First-principles data

Al1 Co2 W1 (space group P4/mmm, #123) was studied in EAM (force field) (remark: without LO-TO splitting), where its maximum zone-center phonon frequency (no LO-TO splitting) equals 288 cm⁻¹.
Within GGA-PBEsol, full-Heusler MgPd2Sb is found to have a density of states within about 0.2 eV of the Fermi energy of 0.323 states/eV per atom and a Fermi velocity averaged over the Fermi surface of 7.891 10⁵ m/s.
Ta incorporated on the W sublattice (TaW) (next to 4 Ti and 10 W) in Ti2 W7 (space group P-3m1, #164) (1 of 28 replaced) was studied in PET-OMat-S (machine-learned potential), where its substitution energy equals 0.1 eV.
ordered Mg0.5Zn0.5S0.5Se0.5(10-10) (space group P63mc, #186) (film 10.4 angstroms in thickness) was studied in HLE16, where its valence band maximum below the vacuum level equals 7.0 eV.
A neutral C interstitial defect (C_i) in filled beta-Mn-type Mo3Ni2N (24-atom host supercell) was studied in r2SCAN meta-GGA (remark: doubtful: the average over energy may be far from the value at the Fermi level itself, and can even change the other way), where its density of states within about 0.4 eV of the Fermi energy equals 0.528 states/eV per atom.
Au2 Mg1 Sc1 (space group P63/mmc, #194) was studied in GGA-PBEsol, where its bulk modulus equals 106 GPa.
O3 Pd1 Ra2(001) (space group Immm, #71) (film 13.5 angstroms in thickness) was studied in HSE06 hybrid DFT, where its average nearest-neighbor distance equals 2.288 Å, its distance between the top and bottom atomic planes of the slab equals 10.85 Å and its minimum nearest-neighbour distance equals 2.027 Å.
Within HSEsol, Co2 Pt1(100) (space group C2/m, #12) (film 11.6 angstroms in thickness) (remark: doubtful: it includes the strain energy of another functional's geometry) is found to have a surface energy of 2.2 J m⁻².